| Compound | System | Theory | Remark | Result |
|---|---|---|---|---|
| cyclo[SiSiSi] surface species on ruthenium (10-15) | - | r2SCAN+rVV10//rev-vdW-DF2 | the same calculation in rev-vdW-DF2 missed its lab check; an adsorbate's atoms are at most weakly bonded to each other | ΔE<sub>f</sub> [SiH<sub>4</sub>(g)/H<sub>2</sub>(g) reference] -5.79 eV |
| bimolecular oxidative-addition reaction between W(CO)<sub>5</sub>(g) and CH<sub>3</sub>OH(g) producing WH(CH<sub>3</sub>O)(CO)<sub>5</sub>(g) | - | ωB97X-D3(BJ) | - | q<sub>Hirshfeld</sub>(W) in the product 0.15 e |
| InGaZnO<sub>4</sub> in a low-density amorphous state at 5.53 g/cm³ | In atom (bonded to 5 O; 3.18 Å from the defect) at interstitial H (charge -1; as H on metal; nearest metals In at 1.9 Å, In at 2.3 Å, Ga at 3.2 Å, In at 3.2 Å and In at 3.3 Å) | DFT-r2SCAN | not checked against measurements; a learned potential made the glass; usually not the lowest form at this charge; without the cell's charged background, about 0.2 eV higher per unit of positive charge; with the core hole its sign may differ | initial-state contribution to the In 1s binding energy shift from the average over In atoms in the defect-free film -0.17 eV; initial-state In 1s core-level shift (CLS) from the same atom's binding energy in the pristine structure -0.05 eV |
| InMe3 adsorbed on a free monolayer of WSe2 | coverage 0.66 per nm², intact | r2SCAN+rVV10 | not checked against measurements | energy of adsorption, negative when adsorption is favorable -0.57 eV |
| vacuum-separated ZrO<sub>2</sub> (011) slab containing 4 cation planes and constructed from the non-centrosymmetric orthorhombic structure (space group Pca2_1) | polar axis c, with 3 H2O taken up on each face and 1 × (H⁺ taken off on the positive face and H⁺ added on the negative face) per 38 Å² cell | r2SCAN+rVV10 | not checked against measurements | layer-averaged bond length for cation layer 1 (layer 1 at the positive polar face) 2.124 Å; layer-averaged bond length for cation layer 2 (layer 1 at the positive polar face) 2.156 Å; layer-averaged bond length for cation layer 3 (layer 1 at the positive polar face) 2.148 Å; layer-averaged bond length for cation layer 4 (layer 1 at the positive polar face) 2.128 Å |
| Cl/Si(100)-(2×1) (atomic adsorption, each dimer precovered with one NH<sub>2</sub> and one H, all NH<sub>2</sub> on one side of the row) | coverage 0.85 per nm² | r2SCAN+rVV10 | a self-trapped state could be lower; the gap nearly closes, so it's sensitive to the cell and method; a bond of the surface opens | deformation energy of the surface 1.63 eV; interaction energy of adsorbate and substrate frozen in their adsorbed geometries -3.91 eV; nonlocal vdW term of the adsorption energy -0.16 eV; adsorption-induced change in zero-point energy 0.03 eV; highest harmonic ν̃ of the adsorbate 462 cm-1 |
| an isolated pair of neutral K and Sb atoms | lowest electronic state found, spin-unrestricted | scalar-relativistic MP2 | unlike r2SCAN's | number of unpaired electrons (n<sub>α</sub> − n<sub>β</sub>) at r = 0.25 Å 2 |
| atomic O adsorbed on Si-terminated ZrSi2(021) (axes c < a < b) | - | r2SCAN+rVV10//rev-vdW-DF2 | the same calculation in rev-vdW-DF2 missed its lab check | ΔE<sub>f</sub> [H<sub>2</sub>O(g)/H<sub>2</sub>(g) reference] -1.48 eV |